When monoclinic Zn3Pb2SiP6 [C2, No. 5] is calculated with r²SCAN, the average distance from the Pb site to its 4 nearest neighbors is 2.610 Å.